First-principles data

Formula	Theory	Result
Re Σ7(21-30) with B	VASP (PBEsol)	work of separation 5.97 J/m²; embrittling potency -1.10 eV per solute; segregation energy of the least bound solute -1.68 eV; boundary expansion 0.303 Å
TiN/2.76 nm HfO$_2$/0.4 nm SiO$_2$ gate stack with 2 N in the O layer and 4 Ir in the contact atomic layer	PBEsol rigid separation	work of separation 5.12 J/m²
Sc$_3$Si$_5$/Si interface with 1/3 ML Al in plane 1 and a doping concentration of 3 × 10²⁰ cm⁻³	DFT-PBEsol	work of separation 2.79 J/m²; Fermi level's depth in the slab's own bands 0.00 eV
Ru (10$\bar{1}$2) twin boundary co-doped with Ge and Si	VASP (PBEsol)	work of separation 5.45 J/m²; embrittling potency 0.915 eV per solute; boundary expansion 0.743 Å
Zr$_3$Si$_5$/Si interface with 2/3 ML Al in plane 1 and a doping concentration of 3 × 10²⁰ cm⁻³	our DFT code (PBE)	work of separation 2.56 J/m²; Fermi level's depth in the slab's own bands 0.00 eV; log10 of the n-type contact resistivity -9.16 Ω cm²; log10 of the p-type contact resistivity -8.83 Ω cm²
NbC/HfO$_2$ (2.8 nm)/SiO$_2$ (0.6 nm) gate stack with 3 vacancies in the oxygen plane and 4 in the contact plane	DFT-PBE	work of separation 8.17 J/m²
HfN gate on 2.2 nm HfO$_2$ with a 0.5 nm SiO$_2$ interfacial layer and an oxygen plane incorporating 1 C and 2 N	PBEsol rigid separation	work of separation 8.38 J/m²
B-type CoSi$_2$/Si (1/3 As in plane 2, doping 3 × 10²⁰ cm⁻³)	DFT-PBEsol	work of separation 3.02 J/m²
type-A NiSi$_2$/Si interface with 3/3 ML of B in plane 0 and a doping concentration of 3 × 10²⁰ cm⁻³	DFT-PBEsol	work of separation 2.92 J/m²; Fermi level's depth in the slab's own bands 0.00 eV
Ca on 3-plane MgS on InP(110)	DFT-PBEsol	work of separation 1.20 J/m²
WC on 2.8 nm HfO2 and 0.4 nm SiO2, oxygen plane with 1 N, contact plane with 2 Mo and 2 Pt	PBEsol rigid separation	work of separation 3.84 J/m²
ZrN/1.8 nm HfO$_2$/0.7 nm SiO$_2$ (cap plane: 1 Al + 2 Zr, O-plane vacancies: 3, contact-plane vacancies: 4)	DFT-PBE	work of separation 8.36 J/m²